Computed values

At the HSE06+D3(BJ) level, an O vacancy with added F near the interface of amorphous HfO2 on monolayer WSe2 (2.0 Å into the amorphous HfO2 from interface 1) (remark: one site in one model; shallow levels aren't counted; includes a wider rearrangement of the stack) shows a stable charge state q for all Fermi levels in the gap of the WSe2 monolayer of 1 e.